DFT results

With RPBE, we obtain for fcc Cu symmetric tilt Σ5 (310)/[001] GB with W solute (area per solute atom of 0.81 nm²) (remark: the same calculation in r2SCAN missed its lab check) a segregation energy from a substitutional site in bulk Cu (negative if bound) (most stable site) of -0.45 eV.